PET-OMat-S+D3(BJ) (machine-learned potential) gives monoclinic In2GaSe3 [Cm, no. 8] a lowest optical-branch frequency at the BZ center (negative for an imaginary mode) of 38.05 1/cm.
SevenNet-0+D3(BJ) (machine-learned potential) predicts that Sr2HfSnO6 [I4/m] has a lowest optical-branch frequency at the BZ center (negative for an imaginary mode) of -80.81 1/cm.